Calculated properties

An In atom (neighbours O at 2.07, 2.07, 2.10, 2.13 and 2.30 Å; nearest metal Zn at 2.82 Å; 2.6 Å from the defect) at an O vacancy holding one H (charge 0; as H on metal; the missing O was bonded to 2 In, 1 Ga and 1 Zn; nearest metals Zn at 2.0 Å, Ga at 2.2 Å, In at 2.6 Å, In at 2.9 Å and Ga at 3.2 Å) in InGaZnO4 in a low-density amorphous state at 4.75 g/cm³ was studied in HSE06 on r2SCAN geometries (remark: not checked against measurements; a learned potential made the glass; this method's Ga and In couplings were 30 to 70% too small in two measured radicals; the isotropic part lacks core polarization; this form is never the stable one in HSE06), where its ¹¹⁵In isotropic hyperfine coupling constant equals 307 MHz, its principal value of A(¹¹⁵In) with the smallest magnitude equals 300 MHz, its ¹¹⁵In HFCC (intermediate-magnitude principal component) equals 301 MHz and its largest-magnitude principal value of the ¹¹⁵In hyperfine tensor equals 320 MHz.
The reaction [C2H3O2]* + MoOF4 → F* + [C2H3O2]MoOF3 at a full inhibitor layer of acetic acid (bound by AcOH + OH* → C2H3O2* + H2O; 3.4 per nm²) on amorphous SiO2 with 4.1 OH per nm² (1.45 nm² cell) was studied in HSE06-D3(BJ)//r2SCAN+rVV10 (remark: not checked against measurements; from a constrained structure, not a true saddle; one patch of a glass that a learned potential made; the slab has a lower form), where its ΔE_TS (vs. separated reactants) equals -0.26 eV and its E_TS − E_IS, with the adsorbed state as initial state (IS) equals 0.74 eV.
An N atom (in C6H18HfN3; bonded to 2 C and Hf, and to Ru of the surface; one of 2 alike) of the adsorbed product of the step Hf(NMe2)4 → Hf(NMe2)3* + NMe2* on clean Ru(0001) (coverage 0.99 per nm²) was studied in r2SCAN+rVV10 (remark: the product may have lower forms), where its bond distance R(N–C) equals 1.46 Å, its bond distance R(N–Hf) equals 2.13 Å, its adsorbate–surface N–Ru bond length equals 2.26 Å and its height relative to the topmost heavy atom of the surface before adsorption equals 2.4 Å.